Calculated properties

1L-PtS₂ on polar 1L-Ga₂S₃ (α-In₂Se₃ type), (1×1) on (1×1), polar sheet strained to be commensurate, its out-of-plane polarisation away from the PtS₂ stacked on its six-fold coordinated side by optB86b-vdW (remark: not checked against measurements) => energy of the PtS₂ valence-band top with respect to the polar layer's valence-band top 0.603 eV, PtS₂ VB edge position relative to E_vac below the polar layer -4.759 eV, energy of the PtS₂ conduction band minimum minus that of the polar layer 0.482 eV, energy of the PtS₂ conduction band bottom minus the vacuum energy under the polar layer -3.135 eV
hydroxylated wurtzite ZnO(0001) bearing 5.6 μ-OH per nm², after F replaced 5.5 OH per nm², lateral cell area of 1.08 nm² by r²SCAN+rVV10 (remark: from a provisional projection; the polar slab has an unscreened field) => back-bond strength as mean ICOHP before modification, Zn–O bonds that stay intact at surface Zn bonding to 1 added F -2.12 eV, post-modification mean ICOHP of surviving back bonds to O at surface Zn bonded to 1 added F -2.14 eV
amorphous InGaZnO4, O atom (of a hydroxyl; neighbours Ga at 2.00 Å (which has 5 O), In at 2.28 Å (5 O); H at 0.982 Å; 0.98 Å from the defect) at interstitial H (charge +1; as a hydroxyl; nearest metals Ga at 2.4 Å, In at 2.6 Å, Ga at 2.8 Å, Ga at 2.9 Å and Zn at 3.0 Å), 1 eV broadening, energy scale calibrated to ZnO's measured peak by r²SCAN with a full core hole (remark: not checked against measurements; a learned potential made the glass; includes a lasting rearrangement of the glass) => peak absorption cross section at the oxygen K edge (1st peak out of 3) 0.80 Mb, X-ray absorption cross-section σ at the 2nd of 3 O K-edge peaks 1.23 Mb, σ_peak (O K-edge XAS, peak 3 of 3) 1.15 Mb
CHCCC/Mo(110) by r²SCAN+rVV10//rev-vdW-DF2 (remark: the same calculation in rev-vdW-DF2 missed its lab check) => formation energy relative to CH₄(g) and H₂(g) 3.97 eV
Cl/Ge(001)-(2×1), reaction SiH3(g) + Cl* → SiH3Cl(g) (abstraction by a radical) at a surface Ge atom, 2.56 nm² slab cell by RPBE//r²SCAN+rVV10 (remark: not checked against measurements) => E(separated products) − E(separated reactants) -1.26 eV, reaction energy from separated reactants to adsorbed products, before desorption -1.19 eV, desorption energy of the gaseous product -0.07 eV
free-standing (001) slab of polar orthorhombic (Pca21) HfO₂ with 6 cation layers, polar axis c, 1×2 cell, with 2 × (OH⁻ added on the positive face and H⁺ added on the negative face), doped with 1 Si for Hf per 52 Å² cell, dopants in the middle layers by PBEsol on r²SCAN+rVV10 geometries (remark: not checked against measurements; sensitive to the arrangement of H; its sign can depend on which middle layer the dopants took) => E_vac offset change vs. undoped film (P+ face minus P− face) 0.95 eV
Ba-substituted perovskite SrTiO₃ (3 Ba on Sr sites per 4 formula units), lowest arrangement found, (001) film clamped to the lattice of SrRuO3, space group P4mm, pseudocubic axes a ≤ b, single domain at 0 K and fixed strain by LDA (remark: the same calculation in r2SCAN+rVV10 missed its lab check; for one orientation of the dopants; the cell is polar, so this may be a frozen ferroelectric's response; r2SCAN+rVV10 missed a lab check of how strain shifts anatase's soft mode; omits the quantum motion that keeps real SrTiO3 non-polar) => polarisation response to a 1 MV/cm field normal to the film, in the more polarisable sense 3.46 μC/cm², out-of-plane Wst at 1 MV/cm (softer field polarity) 1.76 J/cm³
methylated amorphous SiO2 (a model of SiOCH), with 2.8 Si-CH3 and 1.4 OH per nm², reaction O-H* + MoCl5 → O-MoCl4* + HCl at a full inhibitor layer of bis(dimethylamino)dimethylsilane (bound by SiMe2(NMe2)2 + H* → SiC4H12N* + C2H7N; 0.7 per nm²), 1.45 nm² cell, gas at 10 Pa by transition-state theory on rev-vdW-DF2//r²SCAN+rVV10 (remark: not checked against measurements; its electronic state is in doubt; one patch of a glass that a learned potential made; the adsorbed precursor is ionized, so this holds only at about one per cell; the slab may have a lower form; with estimated vibrations) => kB T² d ln k/dT for the reaction from the adsorbed state at 400 °C 2.15 eV, log10 of the surface reaction rate constant relative to the adsorbed state, k in s⁻¹, T = 400 °C -4.3
Mg-Nb co-doped wurtzite GaN with 33.3% Mg and 16.7% Nb on the cation sites, relaxed lattice parameters and positions (zero stress), one Ga₂₄Mg₁₆Nb₈N₄₈ SQS, no configurational averaging by LDA (remark: the same calculation in r2SCAN+rVV10 missed its lab check) => high-frequency dielectric constant perpendicular to the c axis 6.32, ε∞ (E ∥ c) 6.72
the reaction Rh(MeCp)(chd)(g) + 9/4 (CH3)3CNH2(g) → Rh(s) + 75/8 C2H4(g) + 9/4 HCN(g), chd: 1,3-cyclohexadiene by ωB97M-V with measured sublimation enthalpies (remark: this method missed its lab check) => 298 K reaction enthalpy 8.85 eV
O vacancy near the Al₂O₃/4H-SiC(0001) interface, interface 1, 4H-SiC (0001) (Si face)/amorphous Al₂O₃, d = 2.9 Å into the Al₂O₃, site bonded to 3 Al atoms by HSE06 (remark: one site in one model; a metastable level; includes a wider rearrangement of the stack; not converged with the cell's size; a lower structure may be missing; this method missed its lab check; includes rebonding) => total mass-weighted displacement, +2/+1 19.8 amu^½ Å
the gas-phase dissociative ionization e⁻ + TaCl5(NHMe2) → TaCl5⁺ + HNMe2 + 2 e⁻ by PBE0-D3(BJ)//ωB97X-D3(BJ) (remark: not checked against measurements) => thermochemical reaction threshold ΔE(0 K) 11.42 eV
the gas-phase abstraction Ga(C2H5)3 + OH → Ga(C2H4)(C2H5)2 + H2O by transition-state theory with Eckart tunneling on PBE0-D3(BJ)//ωB97X-D3(BJ) (remark: in ωB97M-V at 300 °C it's limited by collisions, so only an upper bound; overstated, as the saddle lies below the reactants) => common logarithm of the high-pressure limiting rate coefficient in cm³ molecule⁻¹ s⁻¹ at 100 °C -9.2, common logarithm of the high-pressure limiting rate coefficient in cm³ molecule⁻¹ s⁻¹ at 200 °C -9.2, common logarithm of the high-pressure limiting rate coefficient in cm³ molecule⁻¹ s⁻¹ at 300 °C -9.2, common logarithm of the high-pressure limiting rate coefficient in cm³ molecule⁻¹ s⁻¹ at 400 °C -9.1
amorphous oxide of In and Ga in the atomic ratio 1:2, O atom (bonded to 2 In and 1 Ga; to 2 In and 2 Ga without the defect; 2.33 Å from the defect) at an O vacancy holding one H (charge +1; as H on metal; the missing O was bonded to 1 In and 2 Ga; nearest metals Ga at 1.9 Å, Ga at 2.0 Å, In at 2.3 Å, In at 3.3 Å and Ga at 3.5 Å) by LAK on r²SCAN geometries (remark: such values missed their lab check; a learned potential made the glass) => ¹⁷O C_Q 5.31 MHz
reactant complex of the gas-phase abstraction Ir(MeCp)(cod) + OH → Ir(cyclo[C(CH2)CHCHCHCH])(cod) + H2O, doublet; cod: 1,5-cyclooctadiene by r²SCAN-D4//ωB97X-D3(BJ) (remark: not checked against measurements) => enthalpy relative to the separated reactants at 298 K -88.4 kJ/mol
gaseous Ta(SH)2, name: bis(sulfanyl)tantalum by ωB97M-V//ωB97X-D3(BJ) (remark: a ground state's spin is unsure) => ΔE_elec (quartet − doublet) 0.19 eV
flat, adsorbate-free fcc Cu(332) surface, primitive surface unit cell by LAK + Boltzmann transport (remark: the same calculation in r2SCAN missed its lab check) => non-specularity 1 − p of electron scattering (0 if specular) 0.326, Δρ·d per surface, thick-film limit, averaged over current directions 3.88 μΩ cm nm, resistivity increase due to surface scattering times film thickness, per surface, for thick films carrying current along [1-10] 1.93 μΩ cm nm, resistivity increase due to surface scattering times film thickness, per surface, for thick films carrying current along [11-3] 5.84 μΩ cm nm, diffuse scattering fraction 1 - p before relaxation (0 for specular scattering) 0.322, Δρ·d per surface, thick-film limit, p = 0 11.91 μΩ cm nm
HCP Ti (0001)/BCC Mo (110) heterostructure, listed bottom to top, 14:15 surface-cell match, strain ≤ 0.7%, close-packed rows parallel by r²SCAN + Landauer transport (remark: this method missed its lab check; an idealized interface; may not be converged) => AR 2.35 fΩ m², average electron reflection coefficient, incident from the bottom Ti 58.7 %, mean reflection coefficient for electrons arriving from the top Mo layer 75.2 %, areal Landauer conductance 0.2850 ×10¹⁵ S/m²
WAl5 (P6322), (10-11) surface, outer planes as cut: Al/Al/Al/Al at depths of 0.0/0.3/0.6/1.0 Å, number 2 by rising energy of 3 such terminations, which differ deeper down by RPBE//rev-vdW-DF2 (remark: not checked against measurements) => work function φ 4.1 eV
adsorbed SiHF₂ on the Si-terminated (011) surface of MnP-type RhSi (axis convention b < a < c) by rev-vdW-DF2 => shortest Si-Rh distance (adsorbate Si, surface Rh) 2.32 Å, shortest H-Rh distance (adsorbate H, surface Rh) 1.78 Å, d_max(F-Si) within the adsorbate 1.62 Å, adsorbate Si–H bond length 1.67 Å
β-Si₃N₄(0001) with 6.0 OH/nm² and 6.0 NH/nm², reaction O-H* + HfCp(OMe)3 → O-Hf(OMe)3* + CpH (HfCp(OMe)3 = (cyclopentadienyl)trimethoxohafnium), at a gas pressure of 10 Pa, in a 1.50 nm² simulation cell by transition-state theory on optB88-vdW//r²SCAN+rVV10 (remark: r2SCAN+rVV10 missed its lab check on sticking probabilities; a higher saddle may lie on the way; the slab has a lower form; with estimated vibrations) => log10 of the surface reaction rate constant relative to the adsorbed state, k in s⁻¹, T = 250 °C 4.1
perovskite SrTiO3, (111) film at 0% biaxial strain, space group Cc, pseudocubic axes a ≤ b ≤ c by PBEsol (remark: not checked against measurements; functionals disagree on whether it's polar; its symmetry isn't settled; omits the quantum motion that keeps real SrTiO3 non-polar) => mean Ti polar displacement along the a axis 0.051 Å, average Ti polar off-centering along b 0.050 Å, mean polar displacement Δ_Ti along c 0.050 Å
β-ZrF₄ (-111) surface, ligand transfer F* + Hacac → acac* + HF, which hands acac to a top Zr atom (originally bonded to 6 F), lateral cell area of 1.80 nm² by HSE06-D3(BJ)//r²SCAN+rVV10 (remark: r2SCAN+rVV10 missed its lab check on barriers; a higher saddle may lie on the way; the barrier may be largely the molecule's release from another site) => activation barrier relative to the adsorbed state 1.06 eV, transition-state energy vs. reactants at infinite separation -0.40 eV, backward barrier from the adsorbed product state 0.09 eV, max_(i<j) (Ej − Ei) along the reaction path, including desorption 1.06 eV
BHCl₂* dissociation to BHCl* + Cl* at the (110) surface of tungsten by RPBE//rev-vdW-DF2 => activation energy from the adsorbed reactant 0.11 eV, transition-state level on the energy profile, with the gas-phase reactant as zero -1.39 eV
pseudomorphic zirconium on molybdenum (100) by RPBE (remark: the same calculation in r2SCAN+rVV10 missed its lab check on wetting) => per-atom energy of deposited monolayer 1 relative to the unstrained bulk metal (negative if the film wets the substrate) -1.12 eV, differential formation energy per atom of monolayer 2 (reference: unstrained bulk metal) 0.12 eV, differential formation energy per atom of monolayer 3 (reference: unstrained bulk metal) 0.04 eV, γ(1 ML/substrate) − γ(bare substrate), with μ_metal = E_bulk -1.78 J m-2, first-layer binding energy per atom with respect to isolated gas-phase atoms (positive if bound) 6.78 eV, subsurface burial energy of the first monolayer, per atom (negative if burial is favored) 1.47 eV
SiH₃SiH₂SiH₂ surface species on a NiSi₂(111) slab with silicon termination by RPBE//rev-vdW-DF2 (remark: the same calculation in rev-vdW-DF2 missed its lab check; some starts fell apart, so it may be short-lived) => formation energy relative to SiH₄(g) and H₂(g) 0.06 eV
P21/c Hf₀.₅Zr₀.₅O₂ with 6.25% of the cations replaced by Al, charge-balanced by O vacancies at 1.56% site concentration, lattice-matched to the polar phase's (001) plane under +3% biaxial strain, own minimum-energy orientation, cation disorder from a single Hf₁₅Zr₁₅Al₂O₆₃ SQS by r²SCAN+rVV10 (remark: not checked against measurements) => computed band gap Eg (counting any defect levels) 4.3 eV
gas-phase dissociative ionization e⁻ + AcOMe → OAc + CH3⁺ + 2 e⁻, parent molecule: methyl acetate by r²SCAN-D4//ωB97X-D3(BJ) => thermochemical reaction threshold ΔE(0 K) 13.34 eV
two layers of pseudomorphic Pt on Ir(111) by RPBE (remark: the added element's arrangement is assumed) => work function φ 5.6 eV
layer of adsorbed C5H7O2 on a Ru(10-11) slab, 0.93 nm² cell, acac: acetylacetonate by optB88-vdW//rev-vdW-DF2 (remark: not checked against measurements) => Ē_f per adsorbate (θ = 1.1 nm⁻², zero of energy: CH₄(g), H₂O(g), H₂(g)) 2.97 eV, Ē_f per adsorbate (θ = 2.2 nm⁻², zero of energy: CH₄(g), H₂O(g), H₂(g)) 3.17 eV, Ē_f per adsorbate (θ = 3.2 nm⁻², zero of energy: CH₄(g), H₂O(g), H₂(g)) 3.61 eV, Ē_f per adsorbate (θ = 4.3 nm⁻², zero of energy: CH₄(g), H₂O(g), H₂(g)) 4.21 eV
dissociative electron capture by Te(SiH₃)₂ in the gas phase giving Te(SiH₃) + SiH₃⁻ by ωB97M-V//ωB97X-D3(BJ) (remark: not checked against measurements) => thermochemical reaction threshold ΔE(0 K) 1.23 eV
Si(100) 2×1 with both atoms of every dimer bearing one Br, etch step (*Si)2(*SiBr)SiBr + Br(g) → (*Si)(*SiBr)SiBr2 + *Si• (Br• breaking the Si-Si back bond), lateral cell area of 1.18 nm² by RPBE//r²SCAN+rVV10 (remark: not checked against measurements; without the halogen atom's spin-orbit coupling) => binding energy of the reactant on the surface before reaction (negative if bound) -0.12 eV